Compound	Space group	System	experiment	Theory	Remark	Result
Si3C2Sn	I-4m2	at 10 GPa	-	PBEsol	-	electronic density of states near the Fermi level (within about 0.2 eV) 0.279 states/eV per atom
Ga2Cu2SSe3	-	atomically thin sheet	-	PBEsol	-	electronic density of states near the Fermi level (within about 0.2 eV) 0.085 states/eV per atom
Hf3CrC2N2	P4mm	+0.5% biaxial strain in the (001) plane	-	PBE	-	electronic density of states near the Fermi level (within about 0.2 eV) 0.239 states/eV per atom; spin polarization P close to the Fermi level 20.87 %; maximum spin magnetic moment on a single atom 2.727 Bohr magnetons; E(ε) − E(0) 0.942 meV/atom; mean in-plane stress (negative in compression) 2.680 GPa
Au	Fm-3m	-	shear modulus = 27.5 GPa, Young's modulus = 82.7 GPa (298 K), C11 = 196 GPa (single crystal), C12 = 164 GPa (single crystal, 298 K, adiabatic)	PBEsol	-	electronic density of states near the Fermi level (within about 0.2 eV) 0.284 states/eV per atom; average Fermi velocity 13.37 10⁵ m/s; GH 23.60 GPa; VRH Young's modulus 67.75 GPa; elastic constant C11 192.2 GPa; elastic constant C12 165.9 GPa
In2Cu	P-3m1	-	-	RPBE	-	electronic density of states near the Fermi level (within about 0.2 eV) 0.352 states/eV per atom; average Fermi velocity 10.99 10⁵ m/s
PbSn2P2	P-4m2	-	-	vdW-DF-cx	doubtful	electronic density of states near the Fermi level (within about 0.2 eV) 0.485 states/eV per atom
Ir4FeCrGe2	R-3m	-	-	PW91	-	electronic density of states near the Fermi level (within about 0.2 eV) 0.865 states/eV per atom; spin polarization P close to the Fermi level 3.12 %; maximum spin magnetic moment on a single atom 2.908 Bohr magnetons
TaWNi6	P-6m2	-0.8% biaxial strain in the (0001) plane	-	LAK	-	electronic density of states near the Fermi level (within about 0.2 eV) 0.503 states/eV per atom
AlLa3C	Pm-3m	biaxial ε∥ = -3%, (001) plane	-	r2SCAN	doubtful: the k-mesh, or the interpolation on it, may be too coarse	electronic density of states near the Fermi level (within about 0.2 eV) 0.622 states/eV per atom
SiTa	I-4m2	-	-	WC	-	electronic density of states near the Fermi level (within about 0.2 eV) 0.510 states/eV per atom
MoB2	P63/mmc	biaxial ε∥ = +3%, (11-20) plane	-	AM05	-	electronic density of states near the Fermi level (within about 0.2 eV) 0.217 states/eV per atom
CoB	Pnma	-	-	r2SCAN	doubtful	electronic density of states near the Fermi level (within about 0.2 eV) 0.179 states/eV per atom
TaS2	-	atomically thin sheet	-	PBEsol	-	electronic density of states near the Fermi level (within about 0.2 eV) 0.493 states/eV per atom
Pt4SiGe3	Pm	-	-	PBEsol	-	electronic density of states near the Fermi level (within about 0.2 eV) 0.245 states/eV per atom
SnInAg2	P-6m2	under uniaxial strain of -1.5% in the [0001] direction	-	PBEsol	-	electronic density of states near the Fermi level (within about 0.2 eV) 0.396 states/eV per atom
hcp Pt	P63/mmc	biaxial ε∥ = +4.5%, (0001) plane	-	PBE	doubtful	electronic density of states near the Fermi level (within about 0.2 eV) 2.380 states/eV per atom
TaLi2O2	P-3m1	+4.5% shear deformation between [010] and [100]	-	vdW-DF-cx	doubtful	electronic density of states near the Fermi level (within about 0.2 eV) 0.148 states/eV per atom
ReWSSe3	P3m1	at 2 GPa	-	PBEsol	-	electronic density of states near the Fermi level (within about 0.2 eV) 0.521 states/eV per atom; maximum spin magnetic moment on a single atom 0.000 Bohr magnetons
PtNi	Pm-3m	at 1.5 GPa	-	PW91	-	electronic density of states near the Fermi level (within about 0.2 eV) 1.592 states/eV per atom; average Fermi velocity 3.327 10⁵ m/s
AlCu2Ni	R3m	-	-	PBEsol	-	electronic density of states near the Fermi level (within about 0.2 eV) 0.444 states/eV per atom; average Fermi velocity 5.399 10⁵ m/s; direction-averaged Drude plasma frequency 5.736 eV; intraband plasma frequency ωp (E ∥ ab) 5.737 eV; unscreened plasma frequency along c 5.733 eV; direction-averaged ρλ 9.541 10⁻¹⁶ Ω m²
BiZnHgBr	P3m1	-	-	PBE	-	electronic density of states near the Fermi level (within about 0.2 eV) 0.194 states/eV per atom; average Fermi velocity 3.408 10⁵ m/s
InSe	P63/mmc	-	-	PBEsol	-	electronic density of states near the Fermi level (within about 0.2 eV) 0.353 states/eV per atom
Ni2Pd2GeSi3	Pm	biaxial ε∥ = +1%, (001) plane	-	SCAN	-	electronic density of states near the Fermi level (within about 0.2 eV) 0.296 states/eV per atom
Zr2Hf2N3	R3m	biaxial ε∥ = -0.8%, (0001) plane	-	r2SCAN+rVV10	-	electronic density of states near the Fermi level (within about 0.2 eV) 0.631 states/eV per atom
GeSb2S4	R-3m	biaxial ε∥ = +1%, (0001) plane	-	optB86b-vdW	-	electronic density of states near the Fermi level (within about 0.2 eV) 0.399 states/eV per atom
Pt3IrGe2Si2	Pm	+3% biaxial strain parallel to (001), zero out-of-plane strain	-	PBE	-	electronic density of states near the Fermi level (within about 0.2 eV) 0.319 states/eV per atom; E(ε) − E(0) 31.40 meV/atom; mean in-plane stress (negative in compression) 9.857 GPa
BaSrAs	Imm2	-	-	PBE	-	electronic density of states near the Fermi level (within about 0.2 eV) 0.468 states/eV per atom
Sn4SSe2Te	Pm	on the lattice of Ge4SSe2Te	-	PW91	doubtful	electronic density of states near the Fermi level (within about 0.2 eV) 0.064 states/eV per atom
ZrBaCs2S4	P-3m1	at 2 GPa	-	PBE	-	electronic density of states near the Fermi level (within about 0.2 eV) 0.888 states/eV per atom
Sn2ZrAg2Sr	R3m	-	-	TPSS	-	electronic density of states near the Fermi level (within about 0.2 eV) 0.209 states/eV per atom
hexagonal close-packed Ru	-	-	-	RPBE	-	electronic density of states near the Fermi level (within about 0.2 eV) 0.822 states/eV per atom; average Fermi velocity 6.660 10⁵ m/s
MoMnCN	P-6m2	+3.38% shear deformation between [0001] and [1-100]	-	PBE	-	electronic density of states near the Fermi level (within about 0.2 eV) 0.651 states/eV per atom; spin polarization P close to the Fermi level -9.88 %; maximum spin magnetic moment on a single atom 2.416 Bohr magnetons